Calculated properties

## Ti<sub>3</sub>InN(111)/AlN(0001)A, fit 2
r2SCAN+rVV10 with HSE06 band edges results
remark: this method failed a lab check: a barrier's change between two metals on one substrate
electron barrier: 2.24 eV
hole barrier: 3.40 eV